DFT results

With RPBE, we obtain for the bcc V(110)/W(110) bimetallic interface (listed from the bottom up, matched at 9:8 surface cells, strained by up to 0.1%, each crystal's close-packed rows turned from the last one's by 19°) (remark: the same calculation in r2SCAN missed its lab check; an idealized interface; a lower electronic state may exist) a W_ad (W on V) of 4.89 J/m². Calculations on the bcc Mo(110) / one sheet of h-BN / bcc Mo(110) junction (listed from the bottom up, matched at 7:9:7 surface cells, strained by up to 1.3%, each crystal's close-packed rows turned from the last one's by 6° then 6°, taking the sheet's zigzag rows) with rev-vdW-DF2 (remark: the same calculation in r2SCAN missed its lab check; an idealized interface; a layer is distorted or partly rebuilt) yield a work of adhesion (between the lower Mo and the h-BN) of 1.21 J/m². Calculations on the junction of two B20 CoSi(001) electrodes across 7 atomic planes of N-terminated B1 TaN(111) (listed from the bottom up, matched at 5:12:5 surface cells, strained by up to 2.7%, each crystal's close-packed rows turned from the last one's by 7° then 7°) with RPBE (remark: the same calculation in r2SCAN missed its lab check; an idealized interface; a layer is distorted or partly rebuilt; counted to the lower form of the bare face) yield a W_ad of the TaN on the lower CoSi of 0.85 J/m² and an interfacial work of adhesion, TaN to upper CoSi of 0.90 J/m². With GGA-PBEsol, we obtain for the N-terminated rock-salt TaN(111) / CsCl-type NiAl(110) junction (listed from the bottom up, matched at 11:8 surface cells, strained by up to 1.8%, each crystal's close-packed rows turned from the last one's by 8°) (remark: the same calculation in r2SCAN missed its lab check; an idealized interface; a layer is distorted or partly rebuilt; this functional has a lower form; counted to the lower form of the bare face) a W_ad (NiAl on TaN) of 0.98 J/m². With GGA-PBEsol, we obtain for the fcc Cu(111) / 1 atomic plane of rock-salt TiN(001) / fcc Cu(111) junction (listed from the bottom up, matched at 5:3:5 surface cells, strained by up to 2.3%, each crystal's close-packed rows turned from the last one's by 14° then 14°, the two leads aligned) (remark: the same calculation in r2SCAN missed its lab check; an idealized interface) an adhesion work at the interface of the bottom Cu with TiN of 1.84 J/m².